First-principles data

Task: estimate the r2SCAN result for Zr9C8 (P-31m).
Answer: net magnetic moment 0.00 μB/atom

Q: What does r2SCAN give for K2Mo2O7 (potassium dimolybdate) (C2/m)?
A: The net magnetic moment is 0.00 μB/atom.

Q: What does r2SCAN give for LuScO3 (lutetium scandate) (P-1)?
A: The net magnetic moment is 0.00 μB/atom.

Q: What does HSE06 give for InGaTe2 (Pnnm)?
A: The net magnetic moment is 0.00 μB/atom.